First-principles data

- HfGe₄SiN₈ (#12), uniaxial [001] strain of -0.75%: PET-OMat-S (machine-learned potential) strain energy 0.687 meV atom⁻¹, axial stress under uniaxial loading (tensile positive) -2.835 GPa
- titanium germanide (TiGe) (#216): AM05 (remark: without LO-TO splitting) top zone-centre optical mode 243 cm^-1
- iron tin bismuth oxide (Fe₂SnBiO₆) (#146): PBE+U average volume per atom 13 A^3/atom
- NiPS₄, ultrathin sheet: DFT (LDA) work function φ 5.3 eV
- Fe6PtAu (P4/mmm): MACE-MPA-0 (machine-learned potential) average volume per atom 13 A^3/atom
- sodium germanide (NaGe₅) (#113): DFT (PBEsol) density of states within about 0.4 eV of the Fermi energy 0.200 states/eV per atom
- hafnium molybdenum selenide (HfMoSe₄) (#187), under an applied pressure of 6 GPa: DFT (r2SCAN) DOS at EF 0.190 states/eV per atom
- HfTiSe3Te, sheet: DFT (PBEsol) (remark: doubtful) work function φ 5.1 eV
- Mg₂TiGeO₆ (#146), -3% equibiaxial strain in (0001), other strain components zero: hybrid DFT (HSE06) calculated bandgap 5.3 eV
- tin magnesium sulfide (SnMgS₂) (#99): DFT (LDA) CBM effective mass 0.35 mₑ
- vanadium titanium niobium silicide (VTi₂NbSi₈) (#38), in the unit cell of HfTi₂NbSi₈: DFT (PBEsol) mean nearest-neighbour (NN) spacing 2.508 Å, ⟨d⟩ from the V site to its 10 NNs 2.666 Å
- cubic perovskite PbSnO₃ (#221), uniaxial [001] strain of -2%: vdW-DF-C09 CBM effective mass 0.23 mₑ